| Formula | System | Theory | Remark | Transition level below conduction band (0/-2) [eV] | Transition level below conduction band (0/-1) [eV] | Transition level below conduction band (-1/-2) [eV] |
|---|---|---|---|---|---|---|
| amorphous InGaZnO4 containing one interstitial O2 molecule | site bordering a void, geometry at charge 0: spin-triplet O2, one O without metal bonds, the other with d(O–Zn) = 2.46 Å | HSE06 | a learned potential made the glass; not checked against measurements, and a related check on crystals missed; one site in one model | 0.77 | 1.26 | 0.28 |